Simulation summary

crystal; space group; case; theory; result
AuCu2In4; C2/m; (100) surface, 10.7 Å film; PET-MAD-S 1.6 (machine-learned potential); surface energy per unit area 0.94 J/m^2
orthorhombic In₈Bi₇P; #44; -; PET-OMat-S (machine-learned potential); volume per atom 40.6 Å3/atom